crystal & symmetry & system & theory & result \\
\hline
MoLa$_2$SbS$_2$ & P-4m2, no. 115 & - & DFT (PBE) & computed VBM–CBM gap 0.00 eV \\
BaCaTi$_2$O$_6$ & P4/mmm, tetragonal & strained +1.8% in shear between [110] and [001] & RPBE & average electron effective mass 0.59 mₑ \\